SrBi2O6 in P63/mcm was studied in r²SCAN, where its CBM effective mass equals 0.47 m_0.

Within r²SCAN, SrPdSi3 in I4mm is found to have an average interband ε₂ between 800 and 2500 nm of 36.

LaIr3P2 in C2/m was studied in r²SCAN, where its ρ × λ (worst axis) equals 78.4 ×10⁻¹⁶ Ω m².

Within HSE06, CsZnZrTe3 in P21/m is found to have a largest absolute integrated magnetization in any Zr atomic sphere of 0.58 μB.

RbGdBeS3 in Cmcm was studied in r2SCAN+rVV10, where its formation energy equals -1.78 eV/atom.

Tl3AsPo3 in R3m was studied in r2SCAN+rVV10, where its plasma energy ħω_p equals 0.49 eV, its RMS Fermi velocity equals 2.87 ×10⁵ m/s, its resistivity–mean free path product (ρλ) equals 630 ×10⁻¹⁶ Ω m², its ωp,min equals 0.46 eV, its ωp,max equals 0.55 eV and its ρ0λ along the best axis equals 540 ×10⁻¹⁶ Ω m².

LaGaSb2 in P6/mmm was studied in r2SCAN+rVV10, where its abs(CQ) for Ga equals 44.5 MHz and its highest-frequency Ga NQR line equals 23.6 MHz.

Y2CoRu3Si4 in P-4m2 was studied in r²SCAN, where its interband imaginary permittivity ε″ at 3 eV equals 9.2 and its interband imaginary permittivity ε″ at 5 eV equals 7.4.

Ba2NbO(PO4)2F in P21 was studied in r²SCAN, where its electron effective mass me* along the c direction equals 1.8 m_0 and its electron effective mass along b equals 2.3 m_0.

NaCrHfO4 in Imma was studied in r2SCAN+U, where its electron effective mass along b equals 2.0 m_0, its electron mass parallel to the a-axis equals 2.1 m_0 and its electron effective mass me* along the c direction equals 2.2 m_0.

EuOs2P2 in I4/mmm was studied in r²SCAN, where its interband imaginary permittivity ε″ at 3 eV equals 12 and its interband imaginary permittivity ε″ at 5 eV equals 7.4.

Within r2SCAN+rVV10, KAgScBr6 in C2 is found to have a V/N of 32.2 Å3/atom.

Sr2ZnO2Br2 in I4/mmm was studied in HSE06, where its theoretical lowest direct bandgap equals 4.81 eV and its theoretical band gap including spin-orbit coupling equals 3.25 eV.

Within r²SCAN, Li2AuNpO6 in C2/m is found to have a r2SCAN band gap before spin-orbit correction of 0.73 eV.

Within r²SCAN, CaCu4P2 in P42/mnm is found to have an unscreened Drude plasma energy of 3.10 eV, a minimum unscreened ħω_p over polarizations of 2.55 eV, a lowest plasmon frequency of 16.63 eV, a solar absorptance αs (opaque) of 53 %, a visible light transmission (VLT) through a 10 nm film of 26 % and a spectral width of the indefinite-permittivity range of 0.03 eV.

InSAt in P21/c was studied in r2SCAN+rVV10, where its formation energy equals -0.59 eV/atom.

Within r²SCAN, Sc4Pd2PtAg in R-3m is found to have a ρ × λ (worst axis) of 12.4 ×10⁻¹⁶ Ω m².

ZrIrPdGa in F-43m was studied in r²SCAN, where its V/N equals 16.2 Å3/atom.

Within r2SCAN+rVV10, C11H10BrNO2 in P21 is found to have an E_above_hull of 220 meV atom⁻¹, an E_coh of 5.01 eV/atom and a density ρ of 1.81 g cm⁻³.

CaCd3Cl8 in R-3m was studied in HSE06, where its theoretical electronic band gap equals 5.00 eV.

Within r²SCAN, Sc2MoRu5B2 in P4/mbm is found to have a V/N of 13.3 Å3/atom.

Within r²SCAN, HfTaNb2C4 in P2/m is found to have a theoretical electronic band gap of 0.00 eV.

TaAl14 in P42/mnm was studied in r²SCAN, where its D(EF) equals 0.36 per eV per atom.

Within r²SCAN, RuAgP in P4/nmm is found to have a shortest Ru–P distance of 2.33 Å and a shortest Ag–P distance of 2.46 Å.

KGaCl4 in Pnma was studied in r2SCAN+rVV10, where its density ρ equals 2.45 g cm⁻³.

Within HSE06, Ca2(O2)F5 in Cmmm is found to have a theoretical lowest direct bandgap of 1.28 eV.

Within r2SCAN+rVV10, Sn2Bi in Fmmm (remark: elastically unstable) is found to have a C44 of -6.1 GPa, a C55 of 14.9 GPa and a C66 of 18.2 GPa.

Eu3Al2As4 in C2/c was studied in r2SCAN+rVV10, where its C46 equals -0.9 GPa.

Within r²SCAN, Y3Ni2Pd in P4/mmm is found to have an average interband ε₂ between 800 and 2500 nm of 12.

Within r²SCAN, La2TiPdAs2O2 in P-4m2 is found to have a me* (∥ ab) of 2.5 m_0 and an electron effective mass me* along the c direction of 42 m_0.

Within r²SCAN, Sc4Rh3 in R-3m is found to have a shortest Sc–Rh distance of 2.73 Å.

Within r²SCAN, Zr2Bi in I4/mmm is found to have a plasma energy ħω_p of 3.61 eV, an RMS Fermi velocity of 4.42 ×10⁵ m/s, a resistivity–mean free path product (ρλ) of 17.8 ×10⁻¹⁶ Ω m², an ωp,min of 2.44 eV, an ωp,max of 4.06 eV and a ρ0λ along the best axis of 14.6 ×10⁻¹⁶ Ω m².